Simulation summary

- orthorhombic Ac₂InN₃ (Pnma): DFT (r2SCAN) calculated band gap 1.25 eV
- monoclinic Na₃AgCu₄O₈ (P2/m): Boltzmann equation in r2SCAN+U ratio of the lattice thermal conductivity in r2SCAN+U at 300 K in the best direction to that in the worst 5.2, lattice thermal conductivity in r2SCAN+U at 300 K in the worst direction 2.97 W/(m K), mean width of the phonons, as a share of their frequency, in r2SCAN+U at 300 K 2.4 %, mean lattice thermal conductivity at 300 K by the Boltzmann equation in r2SCAN+U 7.78 W/(m K)
- orthorhombic Ta₃Re₂B₂ (Cmmm), (061) surface: DFT (r2SCAN) surface energy 3.41 J/m²
- orthorhombic PbHfS₃ (Cmcm): G0W0 with spin-orbit coupling calculated band gap 2.05 eV